VIr3 in I4/mmm; LDA; formation energy per atom: -0.41 eV atom⁻¹
chromium aluminium carbide MAX phase; WC (remark: doubtful: it includes the strain energy of another functional's geometry); formation energy per atom: -0.22 eV atom⁻¹
MnCuNi2Al4 in P4/mmm; PBEsol; formation energy per atom: -0.44 eV atom⁻¹
YLuP in P4/nmm; PBEsol; formation energy per atom: -1.01 eV atom⁻¹